| Crystal | Symmetry | System | Theory | Remark | Total energy with respect to the C2/m-ordered phase [meV/atom] |
|---|---|---|---|---|---|
| WSeTe | P-1 | P-1 order | r2SCAN+D3(BJ) | doubtful: two programs disagree under rev-vdW-DF2 | 47.98 |